{"formula": "Sc2CdO", "sg": "R-3m", "xc": "r2SCAN", "minimum anti-site pair energy [eV]": 1.81}